1. (10-10)-oriented iron palladium surface in #166, 5.5 Å film: DFT (PBE) net magnetic moment 1.7 μB/atom
2. (11-20)-oriented ordered InP0.5As0.5 surface in #160, 8.6 Å film: HSE06 hybrid DFT electron affinity 3.8 eV
3. Ti4C3N in #221, neutral nitrogen antisite on the carbon site (NC), 32-atom cell: DFT (PBEsol) mean outward shift of the defect site's first shell of neighbours 0.003 Å, largest shift of a host atom 0.011 Å
4. PbSnOF2 in Pmmn, (100) surface, 8.0 Å film: PBE+D3 electron affinity 3.2 eV
5. orthorhombic PtSi in Pnma, (010) surface, 3.6 Å film: DFT-LDA density of states within about 0.2 eV of the Fermi level 0.641 states/eV per atom
6. ordered Si1.5Ge0.5C in #44: DFT (PBEsol) density of states within about 0.2 eV of the Fermi level 0.133 states/eV per atom
7. vanadium ruthenium iridium oxide VRu2IrO8 in #6: DFT-LDA density of states within about 0.4 eV of the Fermi level 0.626 states/eV per atom, spin polarisation near the Fermi level 15.75 %, largest spin moment on one atom 0.317 μB, energy of mixing from Ru3IrO8 and V3IrO8 in the P2/m structure 15.03 meV/atom
8. cesium rubidium silver fluoride Cs2RbAgF6 in #225, neutral silver vacancy defect (VAg), 40-atom cell: r2SCAN meta-GGA (remark: doubtful: the average over energy may be far from the value at the Fermi level itself, and can even change the other way) density of states within about 0.4 eV of the Fermi level 0.646 states/eV per atom
9. intermetallic W2Mo in #164: DFT-LDA density of states within about 0.2 eV of the Fermi level 0.505 states/eV per atom, mean Fermi velocity 7.975 10⁵ m/s
10. (001)-oriented intermetallic PdAu2 surface in #139, 6.0 Å film: DFT (PBE) (remark: doubtful: the k-mesh, or the interpolation on it, may be too coarse) density of states within about 0.2 eV of the Fermi level 0.449 states/eV per atom
11. (100)-oriented ordered GaP0.5As0.5 surface in #12, 13.1 Å film: PET-OMat-S (machine-learned potential) surface energy 0.8 J/m2
12. (100)-oriented lutetium nickel borocarbide surface in #139, 3.5 Å film: DFT (PBE) mean distance to the nearest neighbour 1.805 Å, distance between the film's outermost nuclei 2.023 Å, shortest distance between two atoms 1.477 Å
13. (001)-oriented fcc iridium surface in #225, 3.8 Å film: vdW-DF-C09 (remark: doubtful: it includes the strain energy of another functional's geometry) surface energy 4.0 J/m2
14. Ni3Te2 in P21/m, (010) surface, 7.6 Å film: DFT (PBE) density of states within about 0.2 eV of the Fermi level 1.058 states/eV per atom
15. scandium zirconium carbide ScZr2C3 in #139, (001) surface, 6.9 Å film: rev-vdW-DF2 density of states within about 0.2 eV of the Fermi level 0.470 states/eV per atom
16. digallium pentatelluride in #87: DFT (PBEsol) (remark: doubtful) static dielectric constant 25
17. (11-20)-oriented ordered Ga0.75Al0.25As surface in #160, 4.0 Å film: DFT (PBEsol) mean distance to the nearest neighbour 2.394 Å, distance between the film's outermost nuclei 2.515 Å, shortest distance between two atoms 2.390 Å
18. (010)-oriented disilicon dinitride oxide surface in #36, 5.5 Å film: PW91 ionization energy 6.4 eV
19. tin copper sulfide SnCuS2 in #99, 2D sheet, 3 layers: DFT-LDA (remark: doubtful: the k-mesh, or the interpolation on it, may be too coarse) density of states within about 0.2 eV of the Fermi level 0.388 states/eV per atom
20. Ti2CN in #166: DFT (PBE) density of states within about 0.2 eV of the Fermi level 0.336 states/eV per atom, mean Fermi velocity 5.920 10⁵ m/s
21. titanium sulfide Ti3S4 in #176: PET-MAD-S 1.6 (machine-learned potential) shear modulus (Hill average) 49.80 GPa, Young's modulus (Hill average) 121.0 GPa, elastic constant C11 124.1 GPa, elastic constant C12 43.17 GPa, elastic constant C13 40.91 GPa, elastic constant C33 139.7 GPa
22. YTeF in P4/nmm, (100) surface, 8.1 Å film: PET-MAD-S 1.6 (machine-learned potential) surface energy 0.4 J/m2
23. (100)-oriented Na4MgTe2Cl2 surface in #139, 8.8 Å film: HSEsol ionization energy 4.8 eV
24. 3R-niobium disulfide, 2D sheet, 3 layers: rev-vdW-DF2 density of states within about 0.2 eV of the Fermi level 0.915 states/eV per atom